compound, space group, system, method, remark, EA [eV]
Mg₂HgZn₂Se₅, "R3m, #160", "(112̄0) slab, 4.1 Å film", r²SCAN, -, 3.55
RbScHgBr6, P312, "(11-20) surface, 14.1 Å film", GGA-PBEsol, -, 4.53
Bi₂InS₄Cl, "C2/m, #12", "(010) slab, 9.7 Å film", mBEEF, -, 4.37
BaIrGaO6, P312, "(11-20) surface, 10.4 Å film", LDA, -, 5.71
MgCu2GeSe4, I-42m, "(100) surface, 5.7 Å film", r²SCAN+D3(BJ), -, 3.54
MgCd₂S₂Se, "Imm2, #44", "(100) slab, 6.2 Å film", mTASK, -, 2.44
Na₄UO₅, "I4/m, #87", "(001) slab, 4.6 Å film", GGA-PBEsol, -, 2.11
Ba₂MgBi₂, "Cmc2₁, #36", "(100) slab, 9.9 Å film", MS-PBEl, -, 2.74
SbSeCl, -, 2D slab, r²SCAN+D3(BJ), doubtful, 4.39
ordered Zr₀.₇₅Ti₀.₂₅S₂, -, "neutral S monovacancy (next to 1 Ti and 2 Zr) in a sheet, 36-atom cell", r²SCAN, -, 5.26
Pb₂SnS₂Te, "P3̄m1, #164", "(101̄0) slab, 7.4 Å film", SCAN+rVV10, -, 3.91
Li3UO4, I4/mmm, "(100) surface, 6.7 Å film", PBEsol+U+SOC, doubtful, 1.87
In2B2PAs3, Cm, "(010) surface, 7.5 Å film", HSE06, -, 3.82
InSnBr₃, "R3̄, #148", "(112̄0) slab, 7.8 Å film", WC, -, 3.37
PbClI, "P3m1, #156", "2D slab, 2 layers", r²SCAN+rVV10, doubtful, 3.70
K₂MgH₄, "I4/mmm, #139", "(001) slab, 6.7 Å film", PBEsol+D3, -, 0.68
ordered Ba₀.₅Sr₀.₅Te, "R3m, #160", "(112̄0) slab, 11.7 Å film", GGA-PBEsol, -, 2.38
Rb₂BaSn₂Se₄, "C2/m, #12", "(010) slab, 8.5 Å film", GGA-PBEsol, -, 2.53
In2Ga3P4As, Imm2, "(100) surface, 6.0 Å film", HISS, -, 4.69
ordered In₀.₅Ga₀.₅N, "Pmc2₁, #26", "(010) slab, 11.6 Å film", GGA-PBEsol, -, 4.39
BaO₆Cl₂, "Fdd2, #43", "(010) slab, 13.3 Å film", GGA-PBEsol, -, 2.09
InGa₂Al₂P₅, "Cm, #8", "(010) slab, 5.9 Å film", r²SCAN, -, 4.89
RuOsTe₄, "P2/m, #10", "(110) slab, 12.8 Å film", HISS+SOC, -, 3.79
ordered Cs₀.₆Rb₀.₄I, -, "thin film exposing the (100) face, about 8 Å thick ({211} on the underlying cubic axes)", GGA-PBEsol, -, 1.94